DFT results

orthorhombic BeNa2Ge3 (Pmma) was studied in r²SCAN+rVV10, where its density equals 3.57 g/cm³, its cohesive energy equals 3.14 eV/atom and its states at Fermi level equals 0.10 per eV per atom.

tetragonal TiCr2O6 (P4_2/mnm) was studied in r2SCAN meta-GGA, where its volume equals 9.8 Å³ per atom.

Within a study of an altermagnet's splitting in HSE06 (with r²SCAN+U+rVV10's k-mesh correction), orthorhombic MnCl2 (manganese(II) chloride) (Pnma) is found to have a mean altermagnetic splitting in HSE06 of 0.007 eV.

Within r2SCAN meta-GGA, cubic IrCoTi2 (Fm-3m) is found to have an energy of formation of -0.73 eV per atom.

Within r2SCAN meta-GGA, SiAs2 (P-42m) is found to have a density of 4.43 g/cm³, an energy above competing phases of 146 meV/atom, a cohesive energy of 3.44 eV/atom and a states at Fermi level of 0.24 per eV per atom. Measurements on SiAs2 (Pbam) find a density of 4.3 g/cm³.

Within r²SCAN+rVV10, orthorhombic GeTe2 (germanium ditelluride) (Ibam) is found to have an energy of formation of 0.01 eV per atom.

Within r2SCAN meta-GGA, enargite-type copper thiophosphate is found to have an energy of formation of -0.37 eV per atom.

Within r2SCAN meta-GGA, hexagonal TaTiLuB6 (P-6m2) is found to have a volume of 9.4 Å³ per atom.